Simulation summary

| Formula | System | Theory | Remark | Result |
|---|---|---|---|---|
| dehydrated amorphous SiO₂ with strained, exposed Si sites and 1.4 free OH/nm² | C atom (in CH3O3S; bonded to 3 H and S) of reacted MeSO3H (split into CH3O3S (on Si) and H (on O)), surface coverage 0.69 nm⁻² | HSE06 ΔSCF on r²SCAN+rVV10 geometries | its lab check passed, but had no case like this; one small patch, and a learned potential made the glass; the surface is metastable, as it has a lower form; other products may be lower | C 1s BE (vs. E_vac of the adsorbate-free surface, one-point calibration to experiment) 292.28 eV |
| hydroxylated monoclinic HfO2(001), with 7.6 bridging OH per nm² | C atom (in C9H24HfN3; bonded to 2 H, N and C; one of 3 alike) of the adsorbed product of the step O-H* + Hf(NEtMe)4 → O-Hf(NEtMe)3* + HNEtMe, coverage 0.95 per nm² | HSE06 ΔSCF on r²SCAN+rVV10 geometries | its lab check passed, but had no case like this; the product may have lower forms | C 1s BE (vs. E_vac of the adsorbate-free surface, one-point calibration to experiment) 290.40 eV |
| 1 ML H(fcc)/Ru(0001) | C atom (in C6H19N2Si, which has no bond to the surface; bonded to 3 H and Si; C-Si 1.87 Å) of reacted SiMe2(NMe2)2 (turned into C6H19N2Si (with H from the slab, with no bond to the surface)), surface coverage 0.99 nm⁻² | PBEsol ΔSCF on r²SCAN+rVV10 geometries | its lab check passed, but had no case like this; other products may be lower; a charge-transfer final state, so the main line may lie higher | C 1s binding energy (referenced to the Fermi level, calibrated to one measured line) 286.18 eV |
| W(110) (clean surface) | C atom (in C2H5; bonded to 2 H and C, and to 3 W of the surface) of reacted ZnEt2 (split into C2H5Zn (on W) and C2H5 (on W)), surface coverage 0.88 nm⁻² | r²SCAN ΔSCF on r²SCAN+rVV10 geometries | its lab check passed, but had no case like this; other products may be lower | C 1s binding energy (referenced to the Fermi level, calibrated to one measured line) 284.81 eV |
| Mo(110) (clean surface) | C atom (bonded to 2 H, C and Ru, and to 3 Mo of the surface) of intact adsorbed (2,4-dimethylpentadienyl)(ethylcyclopentadienyl)ruthenium, surface coverage 0.89 nm⁻² | r²SCAN ΔSCF on r²SCAN+rVV10 geometries | its lab check passed, but had no case like this; partly dissociated, with a bond stretched by over 18% | C 1s binding energy (referenced to the Fermi level, calibrated to one measured line) 284.94 eV |
| a-Al₂O₃ with OH coverage of 7.2 nm⁻² | C atom (in a molecule with no bond to the surface; bonded to H, C and S; one of 2 alike) of intact adsorbed thiophene, surface coverage 0.90 nm⁻² | r²SCAN ΔSCF on r²SCAN+rVV10 geometries | its lab check passed, but had no case like this; one small patch, and a learned potential made the glass; the surface is metastable, as it has a lower form; a bond of the surface opens | C 1s BE (vs. E_vac of the adsorbate-free surface, one-point calibration to experiment) 289.88 eV |
| Si(111), with one H on each top Si atom | C atom (in C5H9O2; bonded to H, O and 2 C) of reacted acetylacetone (enol) (turned into C5H9O2 (with H from the slab, on Si)), coverage 0.87 per nm² | PBEsol ΔSCF on r²SCAN+rVV10 geometries | other products may be lower | C 1s BE (vs. E_vac of the adsorbate-free surface, one-point calibration to experiment) 291.04 eV |